DFT results

gaseous ZrCl4, name: zirconium tetrachloride; ωB97M-V without VV10//ωB97X-D3(BJ); μ 0.01 D
gaseous Co(acac)Cl, acac: acetylacetonate; ωB97X-D3(BJ); dipole moment μ 6.41 D
gaseous YBr2; PBE0-D3(BJ); electric dipole moment 2.92 D; orbital energy of the HOMO -5.08 eV; calculated HOMO–LUMO gap 2.53 eV; zero point energy 3.3 kJ mol⁻¹; S°(298 K) 330 J/(mol K); harmonic wavenumber of the strongest infrared band 284 cm⁻¹
gaseous Ni(C6H9O2)2 (C6H9O2 has SMILES CC(=O)C(C)=C(C)[O-]), from the crystal with space group P-1, 1 formula unit per primitive cell; rev-vdW-DF2 (remark: a free molecule has an imaginary mode); dipole moment μ 0.00 D; d_avg(Ni–O) 1.830 Å
gaseous B(NiPr2)3; PBE0-D3(BJ); electric dipole moment 0.00 D; orbital energy of the HOMO -5.70 eV; calculated HOMO–LUMO gap 5.43 eV; zero point energy 1560.8 kJ mol⁻¹; S°(298 K) 715 J/(mol K); harmonic wavenumber of the strongest infrared band 1352 cm⁻¹
gaseous TaCl(NH2), name: amidochlorotantalum; ωB97M-V without VV10//ωB97X-D3(BJ) (remark: a ground state's spin is unsure; spin-contaminated); μ 2.97 D
an isolated pair of neutral O and As atoms, lowest electronic state found, positive if the As end is positive; scalar-relativistic r2SCAN; dipole moment at a separation of 0.15 Å 1.23 D; dipole moment at a separation of 0.2 Å 0.72 D; dipole moment at a separation of 0.25 Å -3.90 D; dipole moment at a separation of 0.3 Å -1.28 D; dipole moment at a separation of 0.35 Å -0.05 D; dipole moment at a separation of 0.4 Å 0.93 D
Ge + Ru system (two neutral atoms in free space), lowest electronic state found, positive when Ru carries the partial positive charge; scalar-relativistic r2SCAN; dipole moment at a separation of 0.3 Å -2.83 D; dipole moment at a separation of 0.35 Å 0.62 D; dipole moment at a separation of 0.4 Å 0.48 D; dipole moment at a separation of 0.45 Å 0.71 D; dipole moment at a separation of 0.5 Å -0.82 D; dipole moment at a separation of 0.6 Å -1.85 D
gaseous nBu, name: butyl radical; ωB97M-V without VV10//ωB97X-D3(BJ); μ 0.32 D
Be + Bi system (two neutral atoms in free space), lowest electronic state found, positive when Bi carries the partial positive charge; scalar-relativistic r2SCAN; dipole moment at a separation of 1 Å 0.71 D; dipole moment at a separation of 1.1 Å 0.71 D; dipole moment at a separation of 1.2 Å 0.46 D; dipole moment at a separation of 1.3 Å 0.02 D; dipole moment at a separation of 1.4 Å -0.52 D; dipole moment at a separation of 1.5 Å -0.90 D
gaseous Al(CH3)2Cp; PBE0-D3(BJ); dipole moment μ 0.93 D; E(HOMO) -6.25 eV; calculated HOMO-LUMO gap 5.89 eV; zero-point vibration energy 406.5 kJ mol⁻¹; S°(298 K) 411 J/(mol K)
gaseous MoH(O)(SiH3O)(acac)2, acac: acetylacetonate; ωB97X-D3(BJ); dipole moment μ 5.91 D
an isolated pair of neutral Sc and Mn atoms, lowest electronic state found, positive if the Mn end is positive; scalar-relativistic r2SCAN; dipole moment at a separation of 0.5 Å 2.97 D; dipole moment at a separation of 0.6 Å -3.90 D; dipole moment at a separation of 0.7 Å -4.29 D; dipole moment at a separation of 0.8 Å -0.40 D; dipole moment at a separation of 0.9 Å 1.13 D; dipole moment at a separation of 1 Å 0.95 D
gaseous GaMe(AsH3), name: (arsine)(methyl)gallium; ωB97M-V without VV10//ωB97X-D3(BJ); μ 1.36 D
Al + Sb system (two neutral atoms in free space), lowest electronic state found, positive when Sb carries the partial positive charge; scalar-relativistic r2SCAN; dipole moment at a separation of 1.2 Å -0.85 D; dipole moment at a separation of 1.3 Å -1.01 D; dipole moment at a separation of 1.4 Å -1.22 D; dipole moment at a separation of 1.5 Å -1.46 D; dipole moment at a separation of 1.6 Å -1.70 D; dipole moment at a separation of 1.8 Å -2.14 D
P + Ba system (two neutral atoms in free space), lowest electronic state found, positive when Ba carries the partial positive charge; scalar-relativistic r2SCAN; dipole moment at a separation of 0.6 Å 2.47 D; dipole moment at a separation of 0.7 Å 2.86 D; dipole moment at a separation of 0.8 Å 4.22 D; dipole moment at a separation of 0.9 Å 4.59 D; dipole moment at a separation of 1 Å 3.44 D; dipole moment at a separation of 1.1 Å 2.60 D